Relaxed structures from a DFT study of an O vacancy near the interface of amorphous SiO2 on β-Ga2O3(-201)

They can include metastable forms and reference structures, such as a clean host or a free molecule. Learned potentials proposed many of the starting structures, and made any amorphous part.

A periodic cell (Ga60O155Si33, charge +1, net moment 1 μB), relaxed in r2SCAN:
248
Lattice="10.5862 0 0 0.3246 10.5813 0 0 0 27.0751" pbc="T T T"
Ga 4.107 6.846 0.344
Ga 8.016 0.604 0.396
Ga 10.288 2.899 0.679
Ga 1.787 4.767 0.712
O 9.81 1.112 0.831
O 3.54 5.165 0.851
O 5.844 7.185 0.892
O 8.071 9.396 0.876
O 1.458 3.026 1.118
O 8.991 6.563 1.071
O 2.119 0.33 1.2
O 10.791 8.907 1.25
Ga 6.398 8.85 1.337
O 6.959 1.656 1.413
O 3.041 8.011 1.394
O 4.141 2.385 1.478
O 6.319 4.484 1.462
O 5.146 10.121 1.495
O 9.086 3.883 1.577
O 0.842 6 1.67
Ga 4.586 4.091 2.231
Ga 0.166 0.076 2.292
Ga 5.336 1.216 2.345
Ga 7.462 3.249 2.321
Ga 6.606 6.113 2.331
Ga 9.056 8.451 2.258
Ga 2.503 2.098 2.414
Ga 3.549 9.614 2.427
Ga 1.492 7.55 2.456
Ga 9.713 5.47 2.563
O 7.225 8.001 2.97
O 0.811 1.526 3.306
O 1.724 9.323 3.332
O 9.534 10.052 3.25
O 3.006 3.678 3.407
O 5.1 5.686 3.386
O 10.075 7.295 3.419
O 3.511 0.744 3.461
O 5.805 2.878 3.463
O 7.974 5.318 3.458
O 6.386 0.091 3.623
O 8.56 2.273 3.648
O 0.166 4.374 3.726
O 4.568 8.536 3.668
O 2.345 6.526 3.788
Ga 8.05 0.604 4.174
Ga 10.252 2.681 4.212
Ga 1.873 4.811 4.256
Ga 4.068 6.874 4.275
Ga 6.221 9.041 4.271
Ga 1.555 9.427 5.235
Ga 3.427 0.939 5.312
Ga 5.605 3.086 5.274
Ga 7.785 5.231 5.305
Ga 9.95 7.327 5.294
O 3.233 9.839 5.846
O 5.111 1.409 5.875
O 7.297 3.555 5.866
O 9.48 5.651 5.89
O 1.045 7.772 5.855
O 0.06 0.045 6.003
O 7.9 0.719 6.047
O 6.588 6.425 6.017
O 8.731 8.517 5.984
O 2.266 2.148 6.075
O 10.106 2.815 6.076
O 4.445 4.262 6.078
O 1.69 4.916 6.11
O 3.86 7.034 6.111
O 6.027 9.17 6.088
Ga 9.398 10.044 7.034
Ga 6.106 0.364 7.128
Ga 0.71 1.563 7.086
Ga 8.312 2.462 7.075
Ga 2.906 3.67 7.125
Ga 10.519 4.548 7.114
Ga 5.062 5.795 7.106
Ga 2.093 6.67 7.091
Ga 7.208 7.928 7.106
Ga 4.243 8.804 7.125
O 9.508 1.219 8.082
O 3.285 5.416 8.122
O 0.547 6.084 8.134
O 5.456 7.552 8.096
O 2.693 8.202 8.117
O 7.626 9.681 8.081
O 4.866 10.357 8.121
O 6.79 1.878 8.177
O 1.112 3.314 8.161
O 8.962 3.949 8.175
O 10.417 8.958 8.248
O 1.711 0.491 8.323
O 6.106 4.724 8.32
O 8.256 6.82 8.292
O 3.929 2.614 8.379
Ga 9.947 7.284 8.829
Ga 7.784 5.151 8.909
Ga 1.52 9.396 8.86
Ga 3.387 0.946 8.978
Ga 5.607 3.067 8.969
Ga 9.344 1.349 9.92
Ga 7.423 9.832 9.947
Ga 0.953 3.427 10.036
Ga 3.126 5.532 9.973
Ga 5.266 7.682 9.956
O 6.989 8.104 10.411
O 9.145 10.261 10.416
O 4.818 5.979 10.475
O 0.405 1.777 10.59
O 2.628 3.888 10.62
O 9.818 7.316 10.684
O 4.18 8.931 10.68
O 1.314 9.432 10.696
O 5.97 0.376 10.818
O 3.144 1.152 10.792
O 5.609 3.245 10.827
O 7.657 5.207 10.784
O 2.026 6.777 10.766
O 10.356 4.581 10.929
O 8.311 2.299 11.259
Ga 7.977 7.045 11.602
Ga 10.218 9.179 11.605
Ga 0.49 6.188 11.685
Ga 2.691 8.379 11.739
Ga 5.737 4.932 11.797
Ga 1.484 0.702 11.904
Ga 6.414 1.849 11.975
Ga 3.542 2.803 12.007
Ga 8.771 4.144 11.982
Ga 4.659 10.46 11.953
O 8.651 8.648 12.475
O 6.369 6.478 12.639
O 10.381 0.166 12.659
O 2.935 10.008 12.696
O 4.756 1.594 12.794
O 4.2 4.421 12.842
O 0.691 7.865 12.832
Ga 9.12 1.413 12.898
O 1.926 2.311 12.933
O 8.963 5.953 12.948
O 1.405 5.167 13.023
O 3.646 7.295 13.003
O 6.967 3.693 13.166
O 5.691 9.386 13.186
O 7.477 0.757 13.348
O 9.674 3.106 13.354
Ga 7.471 9.522 13.527
Ga 3.088 5.688 13.56
Ga 0.834 3.54 13.732
Ga 5.379 7.646 13.713
Si 8.392 6.583 14.415
Si 0.539 7.883 14.461
O 7.365 7.861 14.54
Si 6.968 3.879 14.814
O 9.759 7.226 15.05
O 0.851 9.376 14.968
O 1.649 6.871 15.07
O 7.776 5.261 15.166
O 4.796 7.272 15.404
O 7.625 2.56 15.525
O 5.481 3.979 15.498
O 0.736 4.185 15.457
O 9.202 0.371 15.618
O 3.132 5.165 15.658
Si 1.494 5.501 15.944
Si 0.441 10.445 16.09
O 1.103 1.151 16.285
Si 8.059 1.267 16.37
O 3.217 2.788 16.421
Si 4.16 4.097 16.393
Si 4.799 8.056 16.762
O 6.803 0.39 16.932
O 3.867 9.41 16.867
O 6.315 8.514 17.183
Si 2.072 2.026 17.268
O 0.943 5.941 17.381
O 0.439 9.6 17.464
O 8.878 1.72 17.691
O 4.47 4.573 17.928
O 4.199 7.154 17.994
Si 6.685 9.827 18.022
O 2.951 1.091 18.239
O 8.054 4.161 18.164
O 1.235 2.983 18.29
Si 3.748 10.149 18.308
Si 10.739 6.287 18.745
O 9.114 6.444 18.684
Si 8.44 2.75 18.817
Si 4.837 5.916 18.79
O 6.442 6.147 18.815
O 5.307 10.194 18.889
Si 0.934 9.231 18.951
O 7.926 9.524 19.039
Si 7.871 5.49 19.081
O 2.522 9.473 19.158
O 0.704 7.679 19.307
O 7.064 2.207 19.558
Si 0.585 3.463 19.696
O 0.491 5.072 19.75
O 9.675 2.835 19.852
O 10.473 10.095 19.883
O 4.285 5.904 20.318
Si 8.934 9.734 20.284
O 7.897 4.979 20.625
O 1.392 3.035 21.012
Si 7.037 1.633 21.053
O 7.942 0.353 21.176
O 9.038 8.51 21.335
O 3.208 10.202 21.662
Si 4.394 5.587 21.914
O 3.59 2.254 21.992
Si 7.31 4.407 22.02
Si 3.972 0.729 22.118
O 7.349 2.758 22.123
O 5.737 4.71 22.134
Si 2.352 3.309 22.268
O 3.058 4.747 22.307
O 0.822 8.725 22.575
Si 9.752 8.639 22.8
Si 2.1 9.69 22.839
O 4.509 6.847 22.923
O 8.281 4.936 23.173
O 1.222 0.536 23.304
O 4.605 0.424 23.547
O 9.253 10.026 23.481
O 9.237 7.363 23.634
O 1.556 3.023 23.662
O 3.096 9.131 23.969
Si 8.242 6.196 24.198
O 6.683 6.533 24.315
Si 0.946 1.696 24.386
Si 5.198 7.139 24.404
O 5.563 8.727 24.602
Si 4.43 9.839 24.599
O 9.946 1.613 24.678
Si 9.016 0.257 24.888
O 8.728 5.767 25.649
O 4.226 6.714 25.596
O 7.708 0.734 25.665
O 1.684 1.416 25.802
O 9.998 9.714 25.863
O 4.109 10.504 26.027
O 0.238 7.237 26.29
O 1.857 9.358 26.305
Si 2.296 0.161 26.656
O 0.156 4.634 26.714
Si 0.412 8.783 26.684
Si 9.821 6.039 26.798

A periodic cell (Ga60O155Si33, charge +1, net moment 1 μB), relaxed in r2SCAN:
248
Lattice="10.5862 0 0 0.3246 10.5813 0 0 0 27.0751" pbc="T T T"
Ga 4.007 6.838 0.379
Ga 7.964 0.644 0.477
Ga 10.226 2.916 0.659
Ga 1.717 4.785 0.719
O 9.768 1.128 0.885
O 3.461 5.172 0.949
O 5.761 7.199 0.867
O 8.002 9.423 0.884
O 1.385 3.05 1.142
O 8.905 6.589 1.108
O 2.116 0.325 1.231
Ga 6.326 8.861 1.303
O 10.685 8.941 1.271
O 2.97 8.034 1.408
O 6.907 1.679 1.493
O 4.093 2.401 1.495
O 6.262 4.503 1.47
O 5.099 10.142 1.508
O 9.035 3.9 1.578
O 0.764 6.04 1.652
Ga 0.101 0.088 2.324
Ga 7.413 3.289 2.349
Ga 4.534 4.103 2.257
Ga 6.552 6.135 2.319
Ga 8.985 8.464 2.273
Ga 5.277 1.233 2.376
Ga 2.452 2.108 2.414
Ga 3.496 9.634 2.431
Ga 1.424 7.571 2.461
Ga 9.659 5.484 2.571
O 7.155 8.008 2.959
O 0.776 1.529 3.33
O 1.663 9.337 3.343
O 9.464 10.066 3.275
O 2.962 3.669 3.442
O 5.058 5.709 3.396
O 10.023 7.31 3.432
O 3.476 0.759 3.476
O 5.754 2.91 3.487
O 7.922 5.319 3.461
O 6.324 0.112 3.654
O 8.517 2.303 3.672
O 10.708 4.394 3.727
O 4.504 8.556 3.677
O 2.287 6.536 3.785
Ga 7.991 0.633 4.177
Ga 10.217 2.697 4.209
Ga 1.832 4.819 4.257
Ga 4.011 6.889 4.267
Ga 6.165 9.05 4.262
Ga 1.531 9.44 5.24
Ga 3.404 0.956 5.317
Ga 5.576 3.103 5.291
Ga 7.758 5.24 5.305
Ga 9.928 7.336 5.3
O 5.083 1.427 5.894
O 7.269 3.571 5.885
O 9.452 5.662 5.897
O 1.021 7.787 5.866
O 3.205 9.858 5.858
O 0.04 0.06 6.005
O 6.568 6.438 6.019
O 8.714 8.528 5.99
O 7.873 0.734 6.054
O 2.246 2.164 6.081
O 10.086 2.832 6.077
O 4.419 4.282 6.086
O 1.665 4.932 6.112
O 3.833 7.05 6.108
O 6.004 9.178 6.085
Ga 9.382 10.055 7.024
Ga 6.093 0.374 7.124
Ga 0.694 1.576 7.077
Ga 8.296 2.474 7.07
Ga 2.884 3.686 7.121
Ga 10.501 4.56 7.112
Ga 5.042 5.813 7.098
Ga 2.076 6.684 7.09
Ga 7.191 7.941 7.096
Ga 4.227 8.816 7.118
O 9.499 1.232 8.071
O 3.271 5.433 8.12
O 0.535 6.094 8.137
O 5.443 7.565 8.091
O 2.683 8.213 8.121
O 7.617 9.692 8.075
O 4.857 10.363 8.123
O 6.781 1.885 8.18
O 1.099 3.327 8.157
O 8.95 3.956 8.178
O 10.404 8.978 8.248
O 1.696 0.511 8.323
O 6.089 4.742 8.316
O 8.242 6.836 8.287
O 3.913 2.63 8.374
Ga 9.935 7.3 8.811
Ga 1.511 9.411 8.849
Ga 5.596 3.079 8.947
Ga 7.772 5.165 8.889
Ga 3.379 0.958 8.961
Ga 9.355 1.362 9.899
Ga 5.274 7.698 9.946
Ga 7.439 9.84 9.935
Ga 0.962 3.439 10.025
Ga 3.135 5.546 9.964
O 6.997 8.116 10.404
O 9.157 10.279 10.414
O 4.825 5.998 10.472
O 0.408 1.793 10.592
O 2.637 3.901 10.609
O 9.831 7.334 10.668
O 4.197 8.943 10.685
O 1.333 9.451 10.688
O 5.989 0.374 10.818
O 3.163 1.159 10.779
O 5.611 3.249 10.805
O 7.661 5.223 10.768
O 2.049 6.789 10.777
O 10.365 4.598 10.909
O 8.32 2.308 11.234
Ga 7.991 7.06 11.585
Ga 10.238 9.192 11.588
Ga 0.495 6.204 11.668
Ga 2.711 8.391 11.74
Ga 5.769 4.947 11.765
Ga 1.507 0.704 11.885
Ga 6.434 1.856 11.944
Ga 3.576 2.802 11.968
Ga 8.787 4.157 11.951
Ga 4.682 10.464 11.951
O 8.672 8.66 12.455
O 6.394 6.489 12.637
O 10.409 0.168 12.656
O 2.957 10.019 12.693
Ga 9.15 1.422 12.848
O 4.786 1.602 12.781
O 4.236 4.418 12.805
O 0.716 7.883 12.813
O 1.963 2.31 12.906
O 9.003 5.976 12.92
O 1.424 5.175 12.993
O 3.676 7.317 13.024
O 7.006 3.725 13.102
O 5.713 9.396 13.191
O 7.515 0.77 13.344
O 9.699 3.115 13.318
Ga 3.121 5.685 13.488
Ga 7.497 9.537 13.505
Ga 0.864 3.536 13.68
Ga 5.412 7.655 13.724
Si 8.436 6.61 14.386
Si 0.582 7.891 14.441
O 7.412 7.883 14.525
Si 7.016 3.906 14.743
O 1.681 6.868 15.034
O 9.799 7.246 15.034
O 0.946 9.362 14.972
O 7.821 5.278 15.125
O 7.681 2.576 15.423
O 5.538 3.975 15.433
O 0.802 4.158 15.412
O 4.923 7.287 15.446
O 9.308 0.345 15.591
O 3.203 5.194 15.569
Si 1.562 5.482 15.869
Si 0.55 10.435 16.088
O 1.187 1.163 16.247
Si 8.164 1.292 16.248
Si 4.228 4.148 16.331
O 3.245 2.871 16.401
Si 4.958 8.107 16.785
O 4.046 9.475 16.828
O 6.951 0.454 16.916
Si 2.139 2.048 17.23
O 6.479 8.567 17.219
O 1.041 5.865 17.329
O 9.027 1.915 17.486
O 0.587 9.631 17.49
O 4.586 4.644 17.842
O 8.288 4.437 18.007
O 4.327 7.23 18.026
Si 6.839 9.908 18.032
O 3.067 1.158 18.18
O 1.234 2.939 18.284
Si 3.923 10.236 18.26
Si 8.477 2.961 18.514
O 9.275 6.694 18.598
Si 0.288 6.326 18.666
Si 4.937 5.947 18.772
O 6.544 6.213 18.8
O 5.462 10.311 18.837
Si 1.162 9.185 18.943
Si 8.042 5.725 19.005
O 2.728 9.534 19.113
O 8.076 9.69 19.071
O 1.053 7.603 19.225
O 7.318 2.433 19.525
Si 0.64 3.48 19.671
O 0.433 5.061 19.666
O 9.636 2.83 19.784
O 10.673 9.877 19.945
O 4.369 5.797 20.282
Si 9.1 9.803 20.318
O 8.186 5.219 20.53
Si 8.323 2.163 20.791
O 8.546 0.651 21.062
O 1.248 3.045 21.052
O 8.813 8.704 21.464
O 3.247 1.633 21.637
O 2.574 9.671 21.744
Si 4.523 5.309 21.839
Si 3.586 0.061 21.851
Si 7.607 4.645 21.934
O 8.082 3.075 22.044
O 6.007 4.656 21.95
O 3.383 4.203 22.127
Si 2.43 2.915 22.159
O 4.38 6.468 22.954
O 0.349 8.533 22.992
Si 9.317 8.818 23.024
O 8.368 5.368 23.116
Si 1.726 9.37 23.105
O 4.153 0.046 23.386
O 9.004 10.326 23.539
O 1.022 0.267 23.608
O 1.68 2.769 23.594
O 8.503 7.785 23.942
O 2.811 8.74 24.117
Si 7.963 6.317 24.364
Si 0.972 1.605 24.479
Si 4.948 6.864 24.457
O 5.346 8.451 24.534
O 6.386 6.148 24.565
Si 4.176 9.544 24.551
O 9.975 1.745 24.827
Si 8.934 0.457 24.973
O 8.632 5.794 25.702
O 3.933 6.559 25.651
O 7.671 0.979 25.786
O 1.751 1.441 25.889
O 9.851 9.798 25.864
O 4.021 10.278 25.992
O 10.672 7.311 26.288
O 1.7 9.415 26.352
Si 2.281 0.122 26.687
O 10.679 4.678 26.717
Si 10.84 8.854 26.694
Si 9.742 6.076 26.826

A periodic cell (Ga60O155Si33, charge +1, net moment 1 μB), relaxed in r2SCAN:
248
Lattice="10.5862 0 0 0.3246 10.5813 0 0 0 27.0751" pbc="T T T"
Ga 3.977 6.802 0.384
Ga 7.943 0.639 0.468
Ga 10.192 2.927 0.655
Ga 1.666 4.81 0.668
O 5.735 7.182 0.838
O 9.741 1.136 0.866
O 7.998 9.412 0.868
O 2.266 0.293 0.954
O 1.377 3.05 1.039
O 3.407 5.167 1.003
O 8.85 6.615 1.199
O 10.657 8.966 1.239
Ga 6.323 8.836 1.266
O 4.109 2.424 1.449
O 2.938 8.021 1.371
O 5.118 10.145 1.397
O 6.909 1.682 1.496
O 6.253 4.508 1.471
O 9.021 3.908 1.603
O 0.721 6.052 1.63
Ga 0.014 0.078 2.312
Ga 5.262 1.229 2.32
Ga 2.449 2.109 2.3
Ga 4.521 4.109 2.258
Ga 6.549 6.136 2.314
Ga 8.956 8.437 2.266
Ga 3.479 9.655 2.277
Ga 7.396 3.292 2.358
Ga 1.403 7.577 2.439
Ga 9.646 5.484 2.609
O 7.119 8.008 2.949
O 0.763 1.53 3.232
O 1.631 9.366 3.279
O 9.411 10.051 3.273
O 3.438 0.751 3.38
O 2.942 3.635 3.416
O 5.042 5.725 3.387
O 10.021 7.318 3.442
O 5.74 2.913 3.475
O 7.905 5.316 3.482
O 6.28 0.119 3.628
O 4.462 8.586 3.604
O 8.511 2.289 3.67
O 10.71 4.376 3.719
O 2.264 6.535 3.76
Ga 7.944 0.633 4.17
Ga 10.218 2.676 4.191
Ga 1.837 4.808 4.23
Ga 3.985 6.923 4.223
Ga 6.112 9.059 4.232
Ga 3.381 0.96 5.234
Ga 1.514 9.46 5.187
Ga 5.564 3.099 5.277
Ga 7.751 5.237 5.321
Ga 9.916 7.348 5.303
O 1.016 7.81 5.84
O 3.187 9.869 5.816
O 5.051 1.421 5.859
O 7.253 3.566 5.881
O 9.451 5.668 5.895
O 0.02 0.07 5.976
O 7.843 0.731 6.047
O 2.227 2.157 6.041
O 6.564 6.441 6.023
O 8.699 8.531 5.995
O 10.073 2.827 6.061
O 4.41 4.287 6.063
O 1.655 4.938 6.087
O 3.823 7.069 6.073
O 5.981 9.177 6.061
Ga 2.063 6.699 7.044
Ga 9.364 10.063 7.016
Ga 6.067 0.377 7.107
Ga 0.678 1.577 7.06
Ga 8.28 2.475 7.07
Ga 2.871 3.676 7.078
Ga 10.491 4.564 7.104
Ga 5.037 5.821 7.07
Ga 7.173 7.949 7.097
Ga 4.206 8.826 7.093
O 9.478 1.235 8.073
O 1.085 3.331 8.135
O 3.262 5.445 8.064
O 0.541 6.108 8.135
O 5.417 7.573 8.08
O 2.67 8.206 8.117
O 7.593 9.693 8.073
O 4.834 10.369 8.101
O 6.753 1.887 8.162
O 8.929 3.968 8.163
O 10.396 8.983 8.226
O 1.681 0.512 8.307
O 6.072 4.754 8.317
O 8.231 6.838 8.288
O 3.898 2.643 8.352
Ga 9.922 7.31 8.802
Ga 1.498 9.416 8.838
Ga 3.364 0.968 8.944
Ga 5.582 3.085 8.939
Ga 7.756 5.171 8.908
Ga 9.344 1.349 9.916
Ga 3.13 5.52 9.877
Ga 5.233 7.713 9.939
Ga 7.442 9.822 9.943
Ga 0.918 3.453 10.01
O 6.967 8.101 10.39
O 9.166 10.257 10.404
O 4.791 6.006 10.469
O 0.409 1.787 10.569
O 2.603 3.908 10.571
O 9.829 7.365 10.662
O 4.17 8.97 10.679
O 1.324 9.398 10.68
O 6 0.354 10.839
O 3.173 1.174 10.76
O 5.609 3.236 10.801
O 10.276 4.593 10.844
O 7.621 5.228 10.791
O 2.124 6.636 11.004
O 8.321 2.289 11.271
Ga 7.91 7.077 11.629
Ga 10.228 9.196 11.63
Ga 0.326 6.201 11.7
Ga 5.775 4.942 11.769
Ga 2.689 8.479 11.777
Ga 1.502 0.761 11.89
Ga 3.597 2.785 11.927
Ga 6.453 1.839 11.959
Ga 8.762 4.134 11.981
Ga 4.702 10.461 11.977
O 8.629 8.672 12.448
O 10.415 0.18 12.666
O 4.166 4.451 12.718
O 6.341 6.496 12.669
O 2.953 10.094 12.705
O 4.8 1.607 12.782
Ga 2.946 5.786 12.777
Ga 9.151 1.423 12.938
O 1.975 2.344 12.862
O 9.014 6.011 12.897
O 0.75 7.942 12.857
O 1.249 5.174 12.972
O 3.657 7.399 13.032
O 7.024 3.745 13.129
O 5.694 9.368 13.236
O 7.515 0.752 13.373
O 9.728 3.118 13.354
Ga 7.475 9.521 13.562
Ga 0.907 3.524 13.74
Ga 5.362 7.626 13.829
Si 8.502 6.627 14.415
Si 0.695 7.876 14.504
O 7.429 7.862 14.564
Si 7.044 3.945 14.79
O 1.801 6.802 14.993
O 9.862 7.276 15.014
O 7.937 5.274 15.131
O 0.986 9.336 15.141
O 1.145 4.099 15.431
O 5.56 4.17 15.408
O 7.679 2.6 15.476
O 4.856 7.319 15.549
O 9.397 0.457 15.713
O 1.298 1.313 16.047
Si 1.687 5.509 15.984
Si 0.67 10.571 16.121
Si 8.195 1.368 16.379
O 3.56 2.778 16.378
O 3.237 5.298 16.391
Si 4.383 4.17 16.523
O 6.97 0.412 16.874
Si 4.89 7.955 16.983
Si 2.245 2.164 17.082
O 0.667 6.009 17.13
O 3.834 9.226 17.188
O 6.372 8.574 17.302
O 0.934 10.011 17.638
O 8.942 1.938 17.674
O 5.041 4.411 18
Si 6.821 9.932 18.02
O 2.9 1.099 18.116
O 1.476 3.184 18.09
O 4.469 6.982 18.227
O 8.432 4.45 18.309
Si 3.936 10.304 18.365
Si 0.292 6.454 18.61
O 5.473 10.461 18.846
Si 8.667 2.956 18.87
O 9.301 6.822 18.859
Si 5.12 5.711 18.984
O 1.23 7.722 18.989
Si 1.154 9.301 19.054
O 8.008 9.649 19.065
O 6.661 6.165 19.241
Si 8.195 5.707 19.319
Si 0.841 3.647 19.514
O 0.659 5.24 19.575
O 2.865 9.732 19.632
O 7.341 2.514 19.697
O 10.017 2.894 19.753
O 10.518 9.801 19.946
O 4.348 5.401 20.387
Si 8.952 9.771 20.363
O 1.736 3.398 20.796
O 8.48 5.205 20.833
O 8.417 0.601 21.078
Si 7.373 1.82 21.189
O 2.635 1.113 21.294
Si 2.985 10.109 21.377
O 8.621 8.624 21.466
O 1.751 9.099 21.621
Si 2.475 2.604 21.948
Si 4.599 4.835 21.904
O 6.187 4.63 22.002
Si 7.784 4.477 22.102
O 8.083 2.89 22.18
O 3.866 3.394 22.172
O 4.082 9.815 22.536
O 4.112 5.87 23.054
Si 8.873 8.661 23.079
Si 1.258 8.98 23.176
O 1.577 2.478 23.298
O 10.441 8.25 23.316
O 8.386 5.126 23.427
O 8.622 10.178 23.593
O 1.248 10.547 23.559
O 7.955 7.639 23.895
O 2.492 8.312 23.949
Si 3.887 9.167 24.067
O 5.074 8.109 24.208
Si 0.837 1.413 24.268
Si 4.723 6.519 24.433
Si 7.717 6.141 24.481
O 9.843 1.609 24.552
O 6.158 5.828 24.668
Si 8.776 0.406 24.913
O 3.819 10.187 25.354
O 1.595 1.35 25.702
O 3.744 6.438 25.694
O 7.608 1.015 25.802
O 9.795 9.823 25.838
O 8.39 5.88 25.892
O 1.655 9.3 26.243
O 10.532 7.313 26.292
Si 2.261 0.032 26.402
O 10.572 4.702 26.712
Si 10.772 8.853 26.659
Si 9.627 6.091 26.876
